First-principles data

- ScCuSe2 (space group P3m1): DFT (r2SCAN) cell volume per atom 20.9 Å³ per atom
- HfZr2Se2Te4 (space group P1), As substituting for Te (site 1 of 4), 1 in 16: r2SCAN+D3(BJ) DOS within ~0.4 eV of E$_F$ 0.165 states/eV per atom